Task: estimate the DFT-r2SCAN result for Rb2AsO3F in Pnma.
Answer: me*[100] 0.50 m_0, b-axis electron effective mass 0.53 m_0 and me* along c 0.53 m_0